First-principles data

Ag1 Na2 Sn1 (10-10) [P6$_{3}$/mmc], thickness t = 4.2 Å; PET-OMAD-S (machine-learned potential); γ$_{surf}$: 0.54 J m-2
rh-In$_{2}$O$_{3}$ (0001), thickness t = 4.9 Å; LDA (remark: doubtful: it includes the strain energy of another functional's geometry); γ$_{surf}$: 1.34 J m-2